Computed values

ZrN/Ga₀.₆₇Sc₀.₃₃N/ZrN stack in short circuit ((0001)-oriented wurtzite film, Zr-terminated (111) electrodes), 8 cation planes thick, ordered alloy with zigzag chains of the rarer cation, rock-salt ZrN strained to fit the film, single domain, at the interface that the polarization points toward
functional: r²SCAN+rVV10
remark: not checked against measurements; an interface reacted
d_int (last cation plane of the film to first plane of the electrode): 2.96 angstrom
rumpling of the electrode's first atomic plane: 0.03 angstrom
Bader charge per unit area of the electrode half nearer the interface: 13.59 e/nm²
mean Bader charge on the outermost nitrogen atoms of the film: -1.75 e
Δz_max of the film's N beyond its outermost cations: 1.97 angstrom

bare Rh(111), ordered monolayer of the alkyne C20H38 (R-C≡CH → RCC* + ½ H2, R = octadecyl), 4.6 molecules per nm², 2 per cell
functional: optB88-vdW on rev-vdW-DF2 geometries
remark: not checked against measurements
energy change per molecule on reaction of the gas with the uncoated surface (negative if energy is released): -3.98 eV

α-cristobalite SiO₂(101) surface with 4.9 single silanol groups per nm², C atom (in C4H12NO3Si; bonded to 3 H and C; one of 3 alike) of the adsorbed product of the step O-SiH2(NHtBu)* + O3 → O-SiH(NHtBu)(OOOH)* (earlier: SiH2(NHtBu)2 binds at O-H and loses NHtBu as tBuNH2), coverage 0.61 × 10¹⁴ cm⁻²
functional: r²SCAN ΔSCF on r²SCAN+rVV10 geometries
remark: not checked against measurements; the product may have lower forms
core-level C 1s binding-energy shift (relative to C bonded to 3 H and C in gaseous SiH2(NHtBu)2): 0.08 eV
initial-state part of the C 1s shift (relative to C bonded to 3 H and C in gaseous SiH2(NHtBu)2): 0.52 eV
final-state (screening) part of the C 1s shift (relative to C bonded to 3 H and C in gaseous SiH2(NHtBu)2): -0.44 eV

rock-salt MgO, gold on the magnesium site (Au(Mg)), μ_tot(q = +2) = 1 μB, μ_tot(q = +1) = 2 μB
functional: DD-r²SCAN
remark: the spin is unsure; a lower electronic state was found; such barriers missed their lab check, and real ones can be far lower
Marcus barrier for hole capture in charge state +1: 0.04 eV

HfO2 in P42/nmc, Si on O's site, with the pure elements as reservoirs
functional: hybrid DFT (HSE06)
remark: an unsure finite-size correction; not checked against measurements
formation energy (EF = Eg/2): 1.28 eV

oxygen interstitial close to the amorphous Al₂O₃/amorphous InGa₃Zn₂O₈ interface, z = 0.2 Å into a-InGa₃Zn₂O₈ (z = 0 at interface 1), nearest bonded atoms 1 O at q = +2, 2 Ga and 2 Zn at q = -2
functional: HISS
remark: one site in one model; includes a wider rearrangement of the stack; the defect moves or rebonds away from this site; the same calculation in HSE06 missed its lab check
defect effective U parameter centered on charge state +1: 0.44 eV

bare Ru(0001), band of the symmetric C-H stretch of CH3 bonded to Pt (3 modes per cell) at the reacting site after the step Pt(MeCp)Me3 → C9H15Pt* + H* (Pt(MeCp)Me3 dissociates at a C-H bond of the ring's methyl), 1.0 nm² cell
functional: rev-vdW-DF2
remark: the product may have lower forms
average length of the stretching bonds: 1.101 angstrom

a-InGaZnO₄ cooled at a rate of 3 × 10¹² K/s, O atom (bonded to 1 In, 1 Ga and 2 Zn; 2.50 Å from the defect) at an O vacancy with one H 2.4 Å away (charge -1; as H on metal; the missing O was bonded to 2 Ga and 1 Zn; the metals nearest to the vacant site are Zn at 1.4 Å, Ga at 1.4 Å, Ga at 2.0 Å, Zn at 3.4 Å and Zn at 3.7 Å)
functional: DFT (r2SCAN)
remark: not checked against measurements; a learned potential made the glass; it may ionize in a larger cell; metals trap two of the electrons, and in HSE06 such forms are almost never as stable as charge +1; without the cell's charged background, about 0.2 eV higher per unit of positive charge; with the core hole its sign may differ
initial-state contribution to the O 1s binding energy shift from the average over O atoms in the defect-free film: -0.04 eV
initial-state O 1s core-level binding energy shift relative to the same atom in the defect-free structure: -0.45 eV

rutile SnO2 in P42/mnm, S on O's site, net spin 0 μB at charge +6 and 1 μB at charge +5, in a metastable form at charge +5
functional: HISS
remark: it has rearranged away from the named sites; one charge is never the lowest (negative U); the same atoms are lower as another defect; an unsure charge correction; one vibration describes it poorly; such barriers missed their lab check, and real ones can be far lower
classical hole capture barrier at charge +5 from the configuration coordinate diagram: 0.12 eV

Ti₂AlN in P6₃/mmc, vacancy-mediated potassium diffusion, substituting for Al, as a complex with a vacant Al site
functional: DFT (r2SCAN)
Bader charge on K at the saddle point: 0.40 e
local magnetic moment on K in the transition state: 0 μ_B
saddle-point relaxation volume: 13.4 Å^3
d_min(K-Ti) at the TS: 2.77 angstrom
d_min(K-Al) at the TS: 3.06 angstrom

reaction SiH3Cl* → SiH3* + Cl* on Si-terminated C54-TiSi2(111) precovered with 3.9 (Cp) per nm², 1.82 nm² surface supercell
functional: optB88-vdW//rev-vdW-DF2
remark: the same calculation in rev-vdW-DF2 missed its lab check on clean surfaces' barriers; the layer has a lower arrangement that the search missed; the surface itself rearranges; DFT didn't follow the whole path
Ea from the adsorbed reactant: 1.12 eV
TS energy vs. gas-phase reactant: 0.61 eV

Si vacancy near the Si₂N₂O/Si(001) interface, 2.3 Å into Si from interface 1, 4-fold Si-coordinated site
functional: hybrid DFT (HSE06)
remark: one site in one model; shallow levels aren't counted; a nearby site is lower; a lower state of another sort isn't counted; includes a wider rearrangement of the stack
stable charge state q for EF = EV (Si): 2 e
equilibrium charge state at EF = EC in Si: 0.00 e

wurtzite AlN, pair made of gallium on the aluminum site and oxygen on the nitrogen site (Ga(Al)–O(N)), charge 0, spin 1/2, about Cs symmetry, nucleus: Al with 4 N at 1.89 to 1.90 Å, 5.34 Å from the atom with the most spin, mean of 2 alike
functional: hybrid DFT (HSE06)
remark: this charge is never the stable one
e²qQ/h of ²⁷Al: 1.46 MHz
asymmetry parameter η: 0.57
atomic spin population (Voronoi partitioning): 0.003 electrons
l = 0 projected spin population in the atom's PAW sphere: 0.001 electrons
PAW-sphere p spin population of the atom: 0.001 electrons

amorphous gallium-zinc oxide (1:5 Ga:Zn), O atom (of a hydroxyl; neighbours Zn at 1.94 Å (which has 4 O), Zn at 2.02 Å (4 O), Zn at 2.12 Å (4 O); H at 0.975 Å; 0.97 Å from the defect) at an O vacancy holding two H (charge +2; as one H on metal and a hydroxyl; the missing O was bonded to 1 Ga and 3 Zn; nearest metals Ga at 1.7 Å, Zn at 2.1 Å, Zn at 2.1 Å, Zn at 2.3 Å and Zn at 3.4 Å)
functional: DFT (r2SCAN)
remark: such values missed their lab check; a learned potential made the glass
¹⁷O C_Q: -6.10 MHz
electric field gradient asymmetry parameter: 0.44

ligand-exchange reaction Cu(acac)2(g) + Al(C₂H₅)₃(g) → Cu(C₂H₅)(acac)(g) + Al(C₂H₅)₂(acac)(g), acac: acetylacetonate
functional: r²SCAN-D4//ωB97X-D3(BJ)
remark: not checked against measurements; a far lower saddle may exist
ΔH≠ at T = 298 K, doublet spin surface, step 2 of 2, relative to separated reactants: -79.9 kJ/mol

the aqueous cleavage of the Si-O bond of Si(OH)3-OH by water (helped by HF), 3 further explicit waters, etchant at 1 mol/L, associative path
functional: DLPNO-CCSD(T)/CBS//B3LYP-D4 plus ωB97M-V/SMD solvation
remark: this method missed its lab check; in ωB97M-V/SMD it lies below a neighboring minimum, so is no barrier from that side
Gibbs energy ΔG of transition state 2 (transfer of hydrogen) relative to the infinitely separated reactants at 25 °C: 83.4 kJ/mol
G_rel of the 3rd TS (H transfer, T = 25 °C, zero at separated reactants): 82.1 kJ/mol
relative Gibbs free energy of transition state 4 at 25 °C (Si–O bond cleavage and H transfer, separated reactants = 0): 67.8 kJ/mol

post-reaction complex of the ligand exchange HfCl₄ + GeH₄ → HfHCl₃ + GeH₃Cl in the gas phase, spin multiplicity 1
functional: ωB97X-D3(BJ)
scissile Hf–Cl bond distance: 2.74 angstrom
Hf–Cl Mayer BO (bond cleaved in the reaction): 0.33
scissile Ge–H bond distance: 2.83 angstrom
Ge–H Mayer BO (bond cleaved in the reaction): 0.03
distance between the Hf and H atoms that become bonded in the reaction: 1.84 angstrom
Mayer bond index of the Hf-H bond that the reaction creates: 0.93

SiHCl2 adsorbed on Si-terminated IrSi(011) (axes b < a < c) precovered with 2.5 CH2CHCH2 per nm², 1.57 nm² surface supercell
functional: optB88-vdW//rev-vdW-DF2
remark: the same calculation in rev-vdW-DF2 missed its lab check on clean surfaces; an adsorbed state may be short-lived
adsorption energy penalty vs. the clean surface (positive = weaker binding): 0.39 eV

bare GaN(10-10), C atom (bonded to 3 H and Si; one of 3 alike) of intact adsorbed SiMe3Cl, coverage 1.01 per nm²
functional: HSE06 ΔSCF on r²SCAN+rVV10 geometries
remark: not checked against measurements; at best metastable, as a reacted form is lower
C 1s BE shift referenced to C attached to 3 H and one Si in chlorotrimethylsilane vapor: -0.48 eV

Hf-O bond breaking by F⁻(aq) in HfO₂ modeled as a HfF₃-OHf(OH)₃ cluster, +3 explicit H₂O, c(etchant) = 1 mol/L, metal first coordinates the entering group, alternative to the most favorable path found
functional: ωB97M-V/SMD//B3LYP-D4
remark: this method missed its lab check; the metal has fewer neighbors than in many solids, so may react far more easily than its film; the metal may hold too few waters; ωB97M-V's barriers on metals are below measured ones; forms with a further bridge, which can be much lower, were left out
activation free energy at 25 °C (largest rise from the reactants or any earlier minimum): 71.9 kJ/mol

TiN in Fm-3m, C trapped at a vacancy of N, C next to 6 Ti, including the vacancy's formation, C taken from CH4 with release of H2, removed N referred to the pure element
functional: DFT (r2SCAN)
remark: not checked against measurements
E_sol (no ZPE): 2.90 eV
E_sol (with ZPE): 2.35 eV

3C-SiC, copper on the silicon site (Cu(Si)), 3C polytype, charge -1, spin 1, about C3v symmetry, nucleus: Cu with 4 C at 1.99 to 2.02 Å, part of the defect and with the most spin
functional: PBEsol on HSE06 geometries
remark: not checked against measurements
⁶³Cu quadrupole coupling constant CQ: 59.3 MHz

monoclinic ZrO2 in P21/c, N on O's site next to Sc on Zr's site, charge -1, spin 1/2, on the O site with 4 Zr at a mean 2.21 Å, about C1 symmetry, nucleus: Sc with 6 O at 2.03 to 2.26 Å and 1 N at 2.56 Å, part of the defect, 2.56 Å from the atom with the most spin
functional: hybrid DFT (HSE06)
remark: not checked against measurements; this charge is never the stable one
CQ(⁴⁵Sc): -13.1 MHz
asymmetry parameter η: 0.32

hydroxylated hexagonal La2O3(0001), with 10.0 OH per nm², reaction O-H* + TiCl4 → O-TiCl3* + HCl (first ligand exchange), 1.20 nm² cell
functional: r²SCAN+rVV10
remark: other bonds change too
zero-point correction to E_ads before reaction: 0.02 eV

the aqueous reaction H14F2Si10 (SMILES F[Si]1(F)[SiH]2[SiH2][SiH]3[SiH2][SiH]([SiH2]2)[SiH2][SiH]1[SiH2]3) + HOCl → HCl + H14F2OSi10 (SMILES F[Si]1(F)O[SiH]2[SiH2][SiH]3[SiH2][SiH]([SiH2]2)[SiH2][SiH]1[SiH2]3), undissociated molecules at 1 mol/L in pure water, no explicit solvent
functional: DLPNO-CCSD(T)/CBS//B3LYP-D4 plus ωB97M-V/SMD solvation
remark: checked against only a few measurements
ΔG_rxn at 25 °C: -435.7 kJ/mol

interstitial F in amorphous Ga-Zn oxide (Ga:Zn = 5:1), at a site where it rests at charge -1 as a fluoride ion, with F bonded to Ga at 2.09 Å, Ga at 2.10 Å, Ga at 2.23 Å, Ga at 2.30 Å, Fermi level at the conduction band minimum, against ½F2
functional: HSE06 (relaxed in HSE06)
remark: a learned potential made the glass; not checked against measurements; one site in one model
formation energy of the defect in the -1 charge state: -3.53 eV

surface reaction SiF₂I₂(a) → SiF₂I(a) + I(a) on the Si termination of hexagonal MoSi₂(10-11)
functional: rev-vdW-DF2
remark: not checked against measurements; the surface itself rearranges
reaction energy with each species adsorbed separately: -1.44 eV

one S atom filling a single Si vacancy 0.7 Å beneath the Si/Ti-terminated (210) facet of TiSi, axes b < c < a
functional: rev-vdW-DF2
signed vertical distance of S above the clean slab's top atoms: -0.40 angstrom
S offset from the lattice site: 0.39 angstrom
minimum S–Ti interatomic distance: 2.32 angstrom
minimum S–Si interatomic distance: 2.68 angstrom
Bader charge on S: -1.22 e
maximum relaxation distance of any host atom: 0.23 angstrom

the aqueous oxidation of the Si-H bond of Si(SiH3)2(OH)-H (a cluster model of silicon) by H2O2 with HCl, 3 further explicit waters, etchant at 1 mol/L, its parts already together, multistep oxidation
functional: LC-ωPBE-D3(BJ)/SMD//B3LYP-D4
remark: this method missed its lab check; the change with temperature is unreliable
log10 of the Eyring rate constant per bond (s⁻¹) at 80 °C and 1 M preassociated etchant: -6.1

H-covered InN(0001)-2×2 with N adatoms, reaction AlCl3(g) + H* → AlCl2* + HCl(g) (exchange with a surface group; the molecule's Cl atom bonds to the surface group's H atom, and the rest of the molecule stays on the surface) at a surface N adatom, 1.30 nm² cell
functional: transition-state theory on RPBE//r²SCAN+rVV10
remark: not checked against measurements; a lower path may exist; the saddle may be that of another motion
log10 of the surface reaction rate constant in s⁻¹, starting from the adsorbed state, at 400 °C: -6.0
log10 of the surface reaction rate constant in s⁻¹, starting from the adsorbed state, at 550 °C: -2.3
log10 of the surface reaction rate constant in s⁻¹, starting from the adsorbed state, at 700 °C: 0.2

amorphous In-Ga-Zn oxide (In:Ga:Zn = 2:1:3), O atom (bonded to 1 In, 1 Ga and 2 Zn; 3.45 Å from the defect) at two interstitial H from a split H2 (charge 0; as one H on metal and a hydroxyl; the metals nearest to either H are Zn at 1.7 Å, Zn at 1.8 Å, Zn at 2.2 Å, In at 2.6 Å and In at 2.8 Å)
functional: LAK on r²SCAN geometries
remark: such values missed their lab check; a learned potential made the glass
¹⁷O C_Q: -1.89 MHz

Ce-substituted Pca2₁ ZrO₂, 12.5% of cation sites, film orientation (111), 0% biaxial strain, single quasi-random Zr₂₈Ce₄O₆₄ supercell, lowest unconstrained path located for switching 32 formula units
functional: DFT-LDA
remark: not checked against measurements
activation barrier for ferroelectric switching: 13.2 meV per formula unit